Computed values

| compound | case | functional | remark | quadrupole coupling C_Q of ¹⁷O [MHz] | field-gradient asymmetry η |
|---|---|---|---|---|---|
| amorphous InGaZnO4 (a-InGaZnO4) | O atom (bonded to 2 In and 1 Ga; 1.74 Å from the defect) at interstitial H (charge +1; as a hydroxyl; nearest metals In at 2.5 Å, Ga at 2.6 Å, Ga at 2.7 Å, Zn at 2.7 Å and In at 3.0 Å) | DFT (r2SCAN) | such values missed their lab check; a learned potential made the glass | 3.35 | 0.34 |